DFT results

| Formula | Space group | Case | Theory | Remark | Density of states N(E) averaged over approximately EF ± 0.4 eV [states/eV per atom] |
|---|---|---|---|---|---|
| In2GaSe4 | - | neutral Se vacancy defect (Vac_Se) (next to 1 Ga) in a sheet, periodic cell with 28 atoms | PW91 | - | 0.197 |
| TiMo | Pm-3m, no. 221 | - | DFT (PBE) | - | 1.433 |
| ordered W0.6Mo0.4Si2 | C2/m, no. 12 | Al atom occupying a Si lattice site (Al_Si) (site 3 of 5), doped with 5% aluminum | DFT (PBEsol) | doubtful | 0.157 |
| ordered HfSSe0.5Te0.5 | P3m1, no. 156 | Y atom occupying a Hf lattice site (Y_Hf) (6-fold site), 1 out of 8 | rVV10 | - | 0.227 |
| HfNb3Al2C2 | P3m1, no. 156 | Ga atom occupying an Al lattice site (Ga_Al) (next to 6 Al, 3 Hf and 3 Nb), doped with 25% gallium | DFT (PBE) | - | 0.360 |
| Li4Sr | P63/mmc | neutral H interstitial, 30-atom cell | vdW-DF | - | 0.584 |
| PdNiSi2 | P21/m | Au substituting for Pd, 1 in 8 | DFT-LDA | - | 0.333 |
| Ti3MoSi4 | Pmmm, no. 47 | neutral Ti vacancy defect (Vac_Ti) (site 3 of 3), -1.5% biaxial epitaxial strain on (010) (ordered-phase indexing), 32-atom simulation cell | DFT (r2SCAN) | - | 0.534 |